an As dangling bond (backed by two Ga) near the interface of Al2O3 on As-terminated GaAs(001) (0.7 Å into the GaAs from interface 1, the upper As-terminated (001) face of GaAs against Al2O3) was studied in TASK (remark: one site in one model; a metastable level in HSE06; the same calculation in HSE06 failed its lab check on Si and SiC), where its E(+1/0) − E_V, with E_V of GaAs equals 0.86 eV and its E(0/-1) − E_V, with E_V of GaAs equals 0.44 eV.
Within transition-state theory on r²SCAN+rVV10, the reaction [C5H7O2]* + Mo(NMe2)4 → NMe2* + [C5H7O2]Mo(NMe2)3* (Mo(NMe2)4 = tetrakis(dimethylamido)molybdenum) at a full inhibitor layer of acetylacetone (enol) (bound by Hacac + OH* → C5H7O2* + H2O; 3.6 per nm²), less one molecule per cell, on amorphous Al2O3 with 7.2 OH per nm² (1.11 nm² cell, gas at 10 Pa) (remark: not checked against measurements; a higher saddle may lie on the way; an unconfirmed saddle; one patch of a glass that a learned potential made; the product can fall back, so it assumes a further step that takes 1 s; the slab has a lower form; with estimated vibrations) is found to have a log10(net TOF / s⁻¹) at 150 °C, without competing reactions of -28.8, a log10(net TOF / s⁻¹) at 250 °C, without competing reactions of -25.4 and a log10(net TOF / s⁻¹) at 350 °C, without competing reactions of -24.3.
The copper–hydrogen complex (Cu_Ga–H_i) in zinc-blende GaAs (ground-state structure at each charge state q) was studied in HSE06 hybrid DFT, where its lowest principal value of the force dipole tensor at defect charge q = 0 (positive when it dilates the crystal) equals -1.8 eV, its intermediate eigenvalue of the elastic dipole tensor in charge state 0 (positive for lattice expansion) equals 4.7 eV and its largest principal value of the elastic dipole tensor in charge state 0 (positive for lattice expansion) equals 5.4 eV.
Within optB88-vdW//r²SCAN+rVV10, the reaction O-H* + Hf(NMe2)4 → O-Hf(NMe2)3* + HNMe2 (Hf(NMe2)4 = tetrakis(dimethylamido)hafnium) at a full inhibitor layer of 3-hexyne (bound by hexyne + H* → C6H11*; 2.5 per nm²) on amorphous HfO2 with 6.7 OH per nm² (1.19 nm² cell) (remark: not checked against measurements; a surface atom is drawn up, over an unknown barrier; an unconfirmed saddle; one patch of a glass that a learned potential made; the top may be a constrained point on the way into the layer) is found to have a transition-state energy relative to the separated reactants of 0.52 eV, an energy barrier with respect to the adsorbed state of 1.53 eV and a transition-state energy difference between the inhibited and uninhibited surfaces (inhibited − uninhibited, each at its best site) of 2.53 eV.
Within transition-state theory on HSE06-D3(BJ)//r²SCAN+rVV10, H2 adsorbed on methylated amorphous SiO2 (a model of SiOCH), with 2.8 Si-CH3 and 1.4 OH per nm², carrying the product of O-H* + Ru(cymene)(chd) → O-Ru(cymene)(chd·H)* (1.45 nm² cell, gas at 10 Pa) (remark: not checked against measurements; one patch of a glass that a learned potential made; the slab may have a lower form) is found to have a lg θ_eq for molecular adsorption at 250 °C, with no reactions considered of -7.7.
A Ga atom (neighbours O at 1.85, 1.87, 1.89 and 1.90 Å; nearest metal In at 3.01 Å) in amorphous In-Ga-Zn oxide (In:Ga:Zn = 3:2:1) (defect-free, quenched sample 2) was studied in LAK ΔSCF on r²SCAN geometries (remark: not checked against measurements; a learned potential made the glass), where its core-electron binding energy shift ΔCEBE of Ga 2p from the Ga mean in the defect-free film equals 0.79 eV.
Within r2SCAN meta-GGA, H interstitial in amorphous In-Zn-O (In:Zn = 1:1) (structure 5, 162 atoms per cell, E_F = E_C, μ = ½E(H2)) (remark: a learned potential made the glass; not checked against measurements; the trap may ionise in a larger cell) is found to have a minimum formation energy across sites in the -1 charge state (O–H configuration with two electrons trapped nearby) of 0.48 eV.
Within LAK on r²SCAN geometries, an In atom (bonded to 5 O; to 4 O without the defect; 2.72 Å from the defect) at interstitial H (charge +1; as a hydroxyl; nearest metals Ga at 2.5 Å, Zn at 2.6 Å, Zn at 2.7 Å, In at 2.7 Å and Zn at 3.1 Å) in a-InGaZnO4 (remark: such values missed their lab check, which had only other elements; a learned potential made the glass) is found to have a quadrupole coupling constant C_Q of ¹¹⁵In of -373 MHz.
Within r2SCAN meta-GGA, V_O near the a-Al2O3/a-InGaZn4O7 interface (1.4 Å from interface 2 in a-InGaZn4O7, coordinated by 2 In and 2 Zn) (remark: one site in one model; one charge is only metastable; the glass itself may hold the carrier; not converged with the cell's size; a lower structure may be missing; the same calculation in HSE06 missed its lab check) is found to have a (+2/+1) charge transition level above the VBM of amorphous InGaZn4O7 of 1.63 eV and a (+2/0) charge transition level above the VBM of amorphous InGaZn4O7 of 1.35 eV.
the reaction Ru(Me-amd)(CO)2* → Ru(Me-amd)(CO)* + CO* on Ru(0001) (Me-amd: N,N'-dimethylacetamidinate) was studied in optB88-vdW//rev-vdW-DF2 (remark: this method puts whole depositions too far uphill), where its reaction energy relative to isolated adsorbed species, without coadsorbate interactions equals -0.08 eV.
Within RPBE//rev-vdW-DF2, Al(N(CH3)2)F2 adsorbed on Al/Ni-terminated NiAl(110) (remark: the same calculation in rev-vdW-DF2 missed its lab check) is found to have an adsorption energy (negative values indicate binding) of -1.14 eV and a formation energy (reference states: Al(s), CH4(g), NH3(g), HF(g), H2(g)) of -1.54 eV.
the silver–osmium neutral-atom pair in isolation (lowest electronic state found, relative to the separated-atom limit) was studied in scalar-relativistic PBE0 (remark: not checked against measurements), where its interatomic potential energy U(r) at r = 0.9 Å equals 422.6 eV and its interatomic potential energy U(r) at r = 1 Å equals 258.4 eV.
antipolar orthorhombic (Pbca) Hf0.5Zr0.5O2 with Ge on 6.25% of the cation sites and uncompensated vacancies on 1.56% of the O sites (stress-free, one quasi-random Hf15Zr15Ge2O63 cell) was studied in r²SCAN+rVV10 (remark: not checked against measurements), where its short lattice constant of the pseudocubic cell equals 5.008 Å, its intermediate axis length of the pseudocubic unit cell equals 5.068 Å and its maximum pseudocubic lattice parameter equals 5.229 Å.
MoO2Cl2 adsorbed on a full inhibitor layer of trimethoxy(propyl)silane (bound by Si(nPr)(OMe)3 + H* → SiC5H13O2* + CH4O; 2.3 per nm²) on hydroxylated m-ZrO2(-111), bridging OH coverage 4.5 nm⁻² (lateral cell area: 1.33 nm²) was studied in ωB97M-V//r²SCAN+rVV10 (remark: not checked against measurements; includes a rearrangement of the surface), where its molecular adsorption energy (negative if bound) equals -0.42 eV.
An erbium substitutional on silicon (Er_Si) in alpha-Si3N4 (Wyckoff position 6c, coordinated by 4 N at an average distance of 1.74 Å) was studied in r2SCAN meta-GGA, where its erbium Bader net charge at a total defect charge of +1 equals 2.07 e, its erbium Bader net charge at a total defect charge of 0 equals 2.05 e and its erbium Bader net charge at a total defect charge of -1 equals 1.96 e.
Within transition-state theory on optB88-vdW//r²SCAN+rVV10, Mo(C6H6)2 adsorbed on a full inhibitor layer of bis(dimethylamino)dimethylsilane (bound by SiMe2(NMe2)2 → SiC6H17N2* + ½ H2; 2.0 per nm²), less one molecule per cell, on clean (110) facet of Mo (lateral cell area: 1.54 nm²) (remark: not checked against measurements; a structure isn't fully relaxed; its electronic state is in doubt; the inhibitors move aside, over an unknown barrier; with estimated vibrations) is found to have an activation energy of non-dissociative desorption at 250 °C (Arrhenius) of 2.67 eV, a log10 of the rate constant for non-dissociative desorption in s⁻¹ at 150 °C of -14.0, a log10 of the rate constant for non-dissociative desorption in s⁻¹ at 250 °C of -7.9 and a log10 of the rate constant for non-dissociative desorption in s⁻¹ at 350 °C of -3.8.